Ta3Cr (Pm-3n), on the lattice of Mo3Cr | PBEsol+DMFT | largest lasting moment of a d shell in the paramagnet 0.738 μB | largest instantaneous moment of a d shell 2.117 μB | mass enhancement of the quasiparticles 1.392
SrPdMnGe2 (F222, orthorhombic) | HSE06 hybrid DFT | density of states within about 0.4 eV of the Fermi level 0.347 states/eV per atom | spin polarisation near the Fermi level 16.60 % | largest spin moment on one atom 4.301 μB